First-principles data

When a neutral vacancy on the Te sublattice (site 2 of 4) in SnGe4SeTe4 (Cm) (30-atom host supercell) is calculated with rVV10, the mean outward shift of the defect site's first shell of neighbours is -0.307 Å and the largest shift of a host atom is 0.311 Å. We ran GGA-PBEsol on a neutral Sn-on-Ge antisite (next to 2 Si and 2 Sn) in SnSi2Ge3 (Cm) (30-atom cell) and found that its mean outward shift of the defect site's first shell of neighbours is 0.129 Å and its largest shift of a host atom is 0.130 Å. We ran r²SCAN+rVV10 on a neutral Ge vacancy (site 2 of 4) in Sn2Ge2SSe3 (Pm) (32-atom cell) and found that its mean outward shift of the defect site's first shell of neighbours is 0.128 Å and its largest shift of a host atom is 0.574 Å. When a neutral W-on-Nb antisite in WNbSe2Te2 (P3m1) (24-atom cell) is calculated with PBE+D3(BJ), the mean outward shift of the defect site's first shell of neighbours is -0.045 Å and the largest shift of a host atom is 0.102 Å. When a neutral O vacancy (site 3 of 3) in SiO2 (Ima2) (36-atom cell) is calculated with GGA-PBEsol, the mean outward shift of the defect site's first shell of neighbours is -0.340 Å and the largest shift of a host atom is 0.342 Å. When a neutral Si vacancy (site 4 of 4) in MoSi4C5 (P3m1) (40-atom cell) is calculated with GGA-PBEsol, the mean outward shift of the defect site's first shell of neighbours is 0.187 Å and the largest shift of a host atom is 0.240 Å. When a neutral S-on-Se antisite in Pb2CdS2Se (P3m1) (24-atom cell) is calculated with GGA-PBEsol, the mean outward shift of the defect site's first shell of neighbours is -0.053 Å and the largest shift of a host atom is 0.077 Å. We ran GGA-PBEsol on a neutral Ti vacancy in TiAs (P63/mmc) (32-atom cell) and found that its mean outward shift of the defect site's first shell of neighbours is -0.103 Å and its largest shift of a host atom is 0.150 Å. When a neutral F vacancy in alpha-quartz BeF2 (P3121) (27-atom cell) is calculated with GGA-PBE, the mean outward shift of the defect site's first shell of neighbours is -0.154 Å and the largest shift of a host atom is 0.364 Å. We ran r²SCAN on a neutral Pd vacancy in Li2CdPd (Fm-3m) (32-atom cell) and found that its mean outward shift of the defect site's first shell of neighbours is -0.040 Å and its largest shift of a host atom is 0.135 Å. When the neutral vacancy in beta-cobalt (27-atom host supercell) is calculated with LDA, the mean outward shift of the defect site's first shell of neighbours is -0.006 Å and the largest shift of a host atom is 0.008 Å. When a neutral As-on-P antisite defect in CuAu-ordered Ga2PAs (32-atom host supercell) is calculated with GGA-PBE, the mean outward shift of the defect site's first shell of neighbours is 0.070 Å and the largest shift of a host atom is 0.070 Å. When a neutral P vacancy in LiHgP (R3m) (under +3% of biaxial strain in the (111) plane, 24-atom cell) is calculated with GGA-PBE, the mean outward shift of the defect site's first shell of neighbours is 0.027 Å and the largest shift of a host atom is 0.523 Å. When a neutral S vacancy (next to 3 Hg and 1 Zn) in MgHgZn3S5 (Cm) (30-atom cell) is calculated with GGA-PBEsol, the mean outward shift of the defect site's first shell of neighbours is -0.369 Å and the largest shift of a host atom is 0.589 Å. We ran GGA-PBEsol on a neutral vacancy on the W sublattice in tungsten molybdenum oxide WMoO6 (P4mm) (32-atom host supercell) and found that its mean outward shift of the defect site's first shell of neighbours is -0.041 Å and its largest shift of a host atom is 0.306 Å. When a neutral In vacancy in Cu2InAlO4 (Pnnm) (32-atom cell) is calculated with GGA-PBE, the mean outward shift of the defect site's first shell of neighbours is 0.094 Å and the largest shift of a host atom is 0.105 Å. We ran r²SCAN on a neutral Si-on-Ge antisite defect in GeSi4C (P3m1) (24-atom host supercell) and found that its mean outward shift of the defect site's first shell of neighbours is -0.026 Å and its largest shift of a host atom is 0.036 Å. When a neutral vacancy on the Sb sublattice in FeSbO4 (iron antimonate) (Cmmm) (24-atom host supercell) is calculated with GGA-PBEsol, the mean outward shift of the defect site's first shell of neighbours is 0.210 Å and the largest shift of a host atom is 0.249 Å. We ran GGA-PBE on a neutral C-on-N antisite defect in TiHfCN (R3m) (28-atom host supercell) and found that its mean outward shift of the defect site's first shell of neighbours is -0.012 Å and its largest shift of a host atom is 0.020 Å. We ran GGA-PBEsol on a neutral vacancy on the Si sublattice (site 4 of 5) in GeSi5C5Sn (P3m1) (36-atom host supercell) and found that its mean outward shift of the defect site's first shell of neighbours is 0.205 Å and its largest shift of a host atom is 0.346 Å. We ran GGA-PBE on a neutral vacancy on the Cu sublattice in Zr4CuHg intermetallic (P4/mmm) (24-atom host supercell) and found that its mean outward shift of the defect site's first shell of neighbours is -0.041 Å and its largest shift of a host atom is 0.061 Å. We ran PBE+D3(BJ) on a neutral Nb-on-Mo antisite defect (site 2 of 3) in NbMo3S7Se (P3m1) (36-atom host supercell) and found that its mean outward shift of the defect site's first shell of neighbours is 0.034 Å and its largest shift of a host atom is 0.041 Å. When a neutral vacancy on the N sublattice (site 1 of 3) in hafnium zirconium nitride Hf3Zr2N5 (R-3m) (30-atom host supercell) is calculated with r²SCAN, the mean outward shift of the defect site's first shell of neighbours is 0.041 Å and the largest shift of a host atom is 0.051 Å. We ran GGA-PBEsol on a neutral Ge-on-Hf antisite defect (site 2 of 2) in Hf2GeSiO8 (I-4) (24-atom host supercell) and found that its mean outward shift of the defect site's first shell of neighbours is -0.034 Å and its largest shift of a host atom is 0.222 Å.